First-principles data

* Zn3Se2Te in I-4m2, +2% uniaxial strain along [100]: HSE06 hybrid DFT lattice parameter c 17.28 Å, mass per unit volume 5.293 g/cm^3, mean nearest-neighbor separation 2.515 Å, min. Se–1NN distance 2.488 Å, longest Se bond length in the first coordination shell 2.508 Å, mean strain normal to the load axis -0.600 %
* Co<sub>2</sub>Al<sub>5</sub> in P6<sub>3</sub>/mmc, no. 194, +1.6% biaxial strain in the (11-20) plane: r2SCAN meta-GGA lattice parameter c 7.631 Å, mass per unit volume 4.367 g/cm^3, mean nearest-neighbor separation 2.372 Å, min. Al–1NN distance 2.333 Å, longest Al bond length in the first coordination shell 3.106 Å, out-of-plane strain ε<sub>⊥</sub> for the (11-20) orientation -1.016 %; vs lab value: unstrained Co2Al5 (D8_11 type, P63/mmc): a = 7.68, c = 7.61 Å; unstrained Co2Al5 (P63/mmc): density 4.329 g/cm³ (X-ray)
* SiBiSe<sub>3</sub> in R-3, no. 148: HSE06+D3 (remark: doubtful: two programs disagree under rev-vdW-DF2) lattice parameter c 20.99 Å
* Ba<sub>3</sub>CaSn<sub>2</sub>O<sub>9</sub> in P-3m1, no. 164, -1% biaxial strain in the (10-10) plane: r2SCAN meta-GGA lattice parameter c 7.347 Å, mass per unit volume 6.104 g/cm^3, mean nearest-neighbor separation 2.236 Å, min. Ba–1NN distance 2.948 Å, longest Ba bond length in the first coordination shell 3.065 Å, out-of-plane strain ε<sub>⊥</sub> for the (10-10) orientation 0.976 %